Simulation summary

Q: What does r2SCAN meta-GGA give for Ti6Al2N (No. 139)?
A: The shortest Ti–N distance is 2.08 Å and the shortest Ti–Al distance is 2.87 Å.

Task: estimate the r2SCAN meta-GGA result for La6MnGe2S14 (P3).
Answer: normalized first moment of the occupied Ge 4s projected density of states about the VBM -10.49 eV, Ge 4p PDOS per atom integrated over occupied states 2.2, S 3p PDOS per atom integrated over occupied states 4.7 and normalized first moment of the occupied S 3p projected density of states about the VBM -2.54 eV

Task: estimate the r2SCAN+rVV10 result for MnZrS4 (No. 10).
Answer: bulk elastic modulus 37 GPa

Task: estimate the r2SCAN+rVV10 result for C6H4B2Cl6N2Se (No. 15).
Answer: ΔHf -0.44 eV atom⁻¹

Q: What does r2SCAN+rVV10 give for SrLaAgSeS2 (No. 63) (remark: elastically unstable)?
A: The density is 5.10 g/cm³.

Q: What does r2SCAN meta-GGA give for LaMg5 (No. 191)?
A: The density of states at the Fermi level is 0.52 per eV per atom.

Q: What does r2SCAN+U shifted to the HSE06 gap give for NaMnScF6 (No. 102)?
A: The refractive index at 589 nm (E ⊥ c) is 1.46 and the index of refraction for c-polarized light (589 nm) is 1.49.

Task: estimate the r2SCAN+U shifted to the HSE06 gap result for ZnNiCoO(PO4)2 (Pnma).
Answer: long-wavelength refractive index 2.17, ion-clamped dielectric constant 4.72, optical constant n at 589 nm 2.96, Δn (long-wavelength limit) 0.124, birefringence Δn at 589 nm 0.951 and photon energy at which the direct absorption coefficient reaches 1 μm⁻¹ 1.89 eV